DFT results

compound; space group; system; method; remark; result
Ag2Ga2SSe3; C2; (100) surface, 16.3 Å film; DFT-HSE06; -; theoretical band-gap energy 2.1 eV
AlCl3 (aluminum trichloride); R-3, no. 148; sheet, 3-layer slab; r2SCAN+D3(BJ); -; me* 1.33 m_0
AuCa2Pt; Amm2, no. 38; neutral Ca vacancy (next to 3 Au and 4 Pt), 24 atoms per supercell; HISS; -; electronic density of states near the Fermi level (within about 0.4 eV) 0.280 states/eV per atom
CoNi2Si4Ti2; P3m1, no. 156; (11-20) surface, 5.8 Å thick film; r2SCAN+rVV10; -; electronic density of states near the Fermi level (within about 0.2 eV) 0.547 states/eV per atom
AsMgPSi; Cc, no. 9; (010) surface, 4.1 Å thick film; DFT-HSE06; -; E_vac − E_VBM 6.0 eV
Ba2In4SnZn3; P-4m2, no. 115; substitutional Sr on the Ba site, Sr doping level: 10%; DFT-r2SCAN; -; electronic density of states near the Fermi level (within about 0.4 eV) 0.374 states/eV per atom
Si2Te3; P-31m; sheet, 3 layers; r2SCAN+rVV10; -; electronic density of states near the Fermi level (within about 0.2 eV) 0.336 states/eV per atom
Cu3Ga2Y; P63/mmc, no. 194; substitutional Ge on the Ga site, 1 in every 12 substituted; DFT (LDA); -; electronic density of states near the Fermi level (within about 0.4 eV) 0.424 states/eV per atom
FePd4Pt4; I4/mmm, no. 139; -; EAM (force field); -; average volume per atom 14 A^3/atom
fluorite-type mercury(II) fluoride; -; (110) surface, 15.7 Å thick film; vdW-DF; -; surface energy 0.6 J/m^2
AlRu4Ti3; Pmmm, no. 47; -; r2SCAN+SOC; -; electronic density of states near the Fermi level (within about 0.4 eV) 0.391 states/eV per atom
AsCaMgSbSr; Cmc21, no. 36; (110) surface, 8.7 Å thick film; HISS; doubtful: it includes the strain energy of another functional's geometry; surface energy 0.9 J/m^2
ordered Mg2Hf0.25Zr0.75Pb; I4/mmm, no. 139; -; PET-MAD-S 1.6 (machine-learned potential); -; compression modulus 58 GPa
Ru2Ni3Al5; Cmmm; -; PET-OMat-S (machine-learned potential); -; softest optical mode frequency at q = 0 (negative if unstable) 95.23 1/cm
Al2Ba2CaP4; C2/m, no. 12; -; DFT-HSE06; -; heat of formation -1.1 eV atom⁻¹
AsClSe; C2/m, no. 12; sheet, 1 monolayer; r2SCAN+D3(BJ); -; heat of formation -0.4 eV atom⁻¹
dreyerite (bismuth orthovanadate); -; substitutional Cr on the vanadium site, 1 in every 6 substituted; DFT-PBEsol; -; "total magnetic moment per cell 1 Bohr magnetons; maximum local spin moment 0.690 Bohr magnetons"
InS; -; Sn substituting for In in a sheet, 1 in 18; DFT-r2SCAN; -; substitution energy E_sub 1.6 eV
Cd3Zn2Se2Te3; R3m; -; MACE-MPA-0 (machine-learned potential); -; compression modulus 41 GPa
KHS (potassium bisulfide); R3m, no. 160; (11-20) surface, 9.8 Å thick film; HISS; -; theoretical minimum direct energy gap 4.547 eV
At3CaCs; P63/mmc, no. 194; substitutional K on the Cs site, 1 in every 6 substituted; DFT-HSE06; doubtful: a reported test of magnetic order or of stability may not show what is said of it; substitution energy E_sub 0.5 eV
BPd4Pt2; Fddd, no. 70; neutral Pt vacancy, relative to the pure elements, supercell of 28 atoms; TM; doubtful: it includes the strain energy of another functional's geometry; E_f 1.8 eV
Ni2Si (dinickel silicide); Fm-3m, no. 225; -; PBEsol+DMFT; -; "highest long-lived on-site d-electron moment in the paramagnetic (PM) phase 0.066 Bohr magnetons; max. instantaneous d moment 0.982 Bohr magnetons; effective mass enhancement 1.248"
AsScSr; P4/nmm, no. 129; (100) surface, 6.4 Å thick film; DFT-r2SCAN; -; surface energy 0.8 J/m^2
AsFrZn; P-6m2, no. 187; (11-20) surface, 6.4 Å thick film; DFT-HSE06; -; surface energy 0.3 J/m^2
Ca3Pd4Sn2; C2/m; Ga substituting for Sn, 1 in 8; DFT-PBEsol; -; substitution energy E_sub 0.2 eV
ordered Cd0.4Zn0.6S0.4Se0.6; Imm2, no. 44; (100) surface, 8.0 Å thick film; PET-OMAD-S+D3(BJ) (machine-learned potential); -; surface energy 0.6 J/m^2
Mg2NiY; -; (001) film, thickness ≈ 12 Å, indices referred to the ordered cell, Zn substituted for the outermost Mg; DFT-PBEsol; -; "mean NN distance 2.641 angstrom; vertical distance between the top and bottom atoms 10.47 angstrom; nearest-neighbour distance from a substitution site to the rest of the slab 2.408 angstrom"
VNi3; Pmmn; (100) surface, 6.1 Å film; DFT-HSE06; doubtful: it includes the strain energy of another functional's geometry; surface energy 2.3 J/m^2
MoPd9Ag2; P4/mmm; -; vdW-DF-C09; -; electronic density of states near the Fermi level (within about 0.4 eV) 1.002 states/eV per atom
S4Se4SnW3; Pm, no. 6; substitutional As on the S site (site 1 of 4), 1 in every 8 substituted; PET-OMAD-S (machine-learned potential); doubtful: it includes the strain energy of another functional's geometry; substitution energy E_sub 1.5 eV
SnSi5; P1; neutral Si vacancy (site 6 of 10), 36-atom cell, Sn-rich; DFT-r2SCAN; doubtful; E_f 2.1 eV